{"compound": "ruthenium tungsten oxide RuWO4", "space_group": "I41md", "method": "DFT (r2SCAN)", "E_form [eV/atom]": -1.78}
{"compound": "BaRhIrAl2 intermetallic", "space_group": "I-4m2", "method": "DFT (LDA)", "E_form [eV/atom]": -0.63}
{"compound": "ordered HfZn0.5Cd0.5", "space_group": "P4/mmm", "method": "DFT-PBEsol", "E_form [eV/atom]": -0.11}
{"compound": "InCl2Br", "space_group": "Cm", "method": "vdW-DF-cx", "E_form [eV/atom]": -1.29}
{"compound": "ordered W0.5Mo0.5Pt", "space_group": "Cmmm", "method": "MS2", "E_form [eV/atom]": -0.26}
{"compound": "NaClF", "space_group": "I4/mmm", "method": "DFT (r2SCAN)", "E_form [eV/atom]": -1.93}
{"compound": "BaGeF", "space_group": "R-3m", "method": "rev-vdW-DF2", "remark": "doubtful: it includes the strain energy of another functional's geometry", "E_form [eV/atom]": -2.23}
{"compound": "strontium calcium gallium nitride Sr2CaGaN3", "space_group": "P4/mmm", "method": "DFT (r2SCAN)", "E_form [eV/atom]": -0.73}
{"compound": "SrGeSn2O6", "space_group": "Imm2", "method": "DFT-PBEsol", "E_form [eV/atom]": -1.82}
{"compound": "rubidium ruthenium bromide Rb2RuBr6", "space_group": "Fm-3m", "method": "DFT (r2SCAN)", "E_form [eV/atom]": -1.29}
{"compound": "KLaTe2", "space_group": "R3m", "method": "WC", "remark": "doubtful: it includes the strain energy of another functional's geometry", "E_form [eV/atom]": -1.44}
{"compound": "lanthanum aluminum oxide La4Al2O", "space_group": "I4/mmm", "method": "DFT-PBEsol", "E_form [eV/atom]": -0.93}
{"compound": "cobalt platinum silicide CoPt3Si8", "space_group": "Pm-3m", "method": "r2SCAN-L", "E_form [eV/atom]": -0.30}
{"compound": "Rb5InC2O6F2", "space_group": "Pm", "method": "SevenNet-l3i5 (machine-learned potential)", "E_form [eV/atom]": -1.87}
{"compound": "GaAl2B2P5", "space_group": "Imm2", "method": "DFT (r2SCAN)", "E_form [eV/atom]": -0.38}
{"compound": "InGaAl2P3Sb", "space_group": "Cm", "method": "PET-OMat-S (machine-learned potential)", "E_form [eV/atom]": -0.35}